DFT results

We ran r2SCAN with spin–orbit coupling on RaLa2ZnO5 in I4/mcm and found that its valence-band spin splitting is 0.00 meV, its k-linear spin-splitting coefficient of the valence band is 0.00 eV Å, its spin splitting of the conduction band is 0.00 meV and its coefficient α of the linear-in-k spin splitting in the conduction band is 0.00 eV Å. When triclinic Hf3O12Sc4 in P-1 is calculated with r2SCAN with spin–orbit coupling, the valence-band spin splitting is 0.00 meV, the k-linear spin-splitting coefficient of the valence band is 0.00 eV Å, the spin splitting of the conduction band is 0.00 meV and the coefficient α of the linear-in-k spin splitting in the conduction band is 0.00 eV Å. We ran r2SCAN with spin–orbit coupling on K2ScHCl6 in C2/m and found that its valence-band spin splitting is 0.00 meV, its k-linear spin-splitting coefficient of the valence band is 0.00 eV Å, its spin splitting of the conduction band is 0.00 meV and its coefficient α of the linear-in-k spin splitting in the conduction band is 0.00 eV Å. When rhombohedral Al2Mg3Se6 in R3 is calculated with r2SCAN with spin–orbit coupling, the valence-band spin splitting is 21 meV and the spin splitting of the conduction band is 0.00 meV. We ran r2SCAN with spin–orbit coupling on monoclinic C6H4N2S2 in P21/c and found that its valence-band spin splitting is 0.00 meV, its k-linear spin-splitting coefficient of the valence band is 0.00 eV Å, its spin splitting of the conduction band is 0.00 meV and its coefficient α of the linear-in-k spin splitting in the conduction band is 0.00 eV Å. We ran r2SCAN with spin–orbit coupling on rhombohedral O3Pt2Rb in R-3m and found that its valence-band spin splitting is 0.00 meV, its k-linear spin-splitting coefficient of the valence band is 0.00 eV Å, its spin splitting of the conduction band is 0.00 meV and its coefficient α of the linear-in-k spin splitting in the conduction band is 0.00 eV Å. We ran r2SCAN with spin–orbit coupling on orthorhombic CuRb2Se4Ta in Fddd and found that its valence-band spin splitting is 0.00 meV, its k-linear spin-splitting coefficient of the valence band is 0.00 eV Å, its spin splitting of the conduction band is 0.00 meV and its coefficient α of the linear-in-k spin splitting in the conduction band is 0.00 eV Å. When hexagonal Ge3KO9Ta in P-6c2 is calculated with r2SCAN with spin–orbit coupling, the valence-band spin splitting is 0.00 meV and the spin splitting of the conduction band is 0.00 meV. When monoclinic F8Pb2Pt in C2/m is calculated with r2SCAN with spin–orbit coupling, the valence-band spin splitting is 0.00 meV, the k-linear spin-splitting coefficient of the valence band is 0.00 eV Å, the spin splitting of the conduction band is 0.00 meV and the coefficient α of the linear-in-k spin splitting in the conduction band is 0.00 eV Å. We ran r2SCAN with spin–orbit coupling on triclinic C14H20O3 in P-1 and found that its valence-band spin splitting is 0.00 meV, its k-linear spin-splitting coefficient of the valence band is 0.00 eV Å, its spin splitting of the conduction band is 0.00 meV and its coefficient α of the linear-in-k spin splitting in the conduction band is 0.00 eV Å. When trigonal Br6KYZn in P-31c is calculated with r2SCAN with spin–orbit coupling, the valence-band spin splitting is 0.00 meV, the k-linear spin-splitting coefficient of the valence band is 0.00 eV Å, the spin splitting of the conduction band is 0.00 meV and the coefficient α of the linear-in-k spin splitting in the conduction band is 0.00 eV Å. When monoclinic C7H7BrO2 in P21 is calculated with r2SCAN with spin–orbit coupling, the valence-band spin splitting is 0.00 meV and the spin splitting of the conduction band is 5 meV. We ran r2SCAN with spin–orbit coupling on rhombohedral C2F2O6Pb2Ra in R-3m and found that its valence-band spin splitting is 0.00 meV, its k-linear spin-splitting coefficient of the valence band is 0.00 eV Å, its spin splitting of the conduction band is 0.00 meV and its coefficient α of the linear-in-k spin splitting in the conduction band is 0.00 eV Å. We ran r2SCAN with spin–orbit coupling on orthorhombic FFr3H2 in Immm and found that its valence-band spin splitting is 0.00 meV, its k-linear spin-splitting coefficient of the valence band is 0.00 eV Å, its spin splitting of the conduction band is 0.00 meV and its coefficient α of the linear-in-k spin splitting in the conduction band is 0.00 eV Å. When monoclinic Ga2Na4S5 in P21/c is calculated with r2SCAN with spin–orbit coupling, the valence-band spin splitting is 0.00 meV, the k-linear spin-splitting coefficient of the valence band is 0.00 eV Å, the spin splitting of the conduction band is 0.00 meV and the coefficient α of the linear-in-k spin splitting in the conduction band is 0.00 eV Å. We ran r2SCAN with spin–orbit coupling on triclinic F6H3OP in P-1 and found that its valence-band spin splitting is 0.00 meV, its k-linear spin-splitting coefficient of the valence band is 0.00 eV Å, its spin splitting of the conduction band is 0.00 meV and its coefficient α of the linear-in-k spin splitting in the conduction band is 0.00 eV Å.